hexagonal TiLa3Sb5 (P6_3/mcm) | PBEsol, Reuss's bound at 300 K | Reuss-averaged bulk modulus at 300 K (PBEsol): 64.5 GPa
spinel Ti2CuS4 | PBEsol, Reuss's bound at 300 K | Reuss-averaged bulk modulus at 300 K (PBEsol): 102.8 GPa
Sm2TlGe2 (P4/mbm) | PBEsol, Reuss's bound at 300 K | Reuss-averaged bulk modulus at 300 K (PBEsol): 68 GPa
orthorhombic GaZnCu2 (Pnma) | PBEsol, Reuss's bound at 300 K | Reuss-averaged bulk modulus at 300 K (PBEsol): 119 GPa
CsCl-type YTl (Pm-3m) | PBEsol, Reuss's bound at 300 K | Reuss-averaged bulk modulus at 300 K (PBEsol): 58.8 GPa
Yb2NiAg2Zn4 (Cm) | PBEsol, Reuss's bound at 300 K | Reuss-averaged bulk modulus at 300 K (PBEsol): 82 GPa
Li4HgP2 (R3m) | PBEsol, Reuss's bound at 300 K | Reuss-averaged bulk modulus at 300 K (PBEsol): 45.2 GPa
orthorhombic Ga7Zn2P9 (Imm2) | PBEsol, Reuss's bound at 300 K | Reuss-averaged bulk modulus at 300 K (PBEsol): 79.6 GPa
tetragonal MoTh2C2 (I4/mmm) | PBEsol, Reuss's bound at 300 K | Reuss-averaged bulk modulus at 300 K (PBEsol): 140 GPa
tetragonal RuThSi3 (I4mm) | PBEsol, Reuss's bound at 300 K | Reuss-averaged bulk modulus at 300 K (PBEsol): 138.2 GPa
tetragonal MgPd6BBi (P4/nmm) | PBEsol, Reuss's bound at 300 K | Reuss-averaged bulk modulus at 300 K (PBEsol): 144.7 GPa
FeSi-type ZrSb | PBEsol, Reuss's bound at 300 K | Reuss-averaged bulk modulus at 300 K (PBEsol): 111 GPa
hexagonal AlAuSc (P-62c) | PBEsol, Reuss's bound at 300 K | Reuss-averaged bulk modulus at 300 K (PBEsol): 110.1 GPa
Zr5Sb3P (P63/mcm) | PBEsol, Reuss's bound at 300 K | Reuss-averaged bulk modulus at 300 K (PBEsol): 113.6 GPa
Cu6P2S (P-3m1) | PBEsol, Reuss's bound at 300 K | Reuss-averaged bulk modulus at 300 K (PBEsol): 116.1 GPa
orthorhombic PdLaGe (Pnma) | PBEsol, Reuss's bound at 300 K | Reuss-averaged bulk modulus at 300 K (PBEsol): 82.9 GPa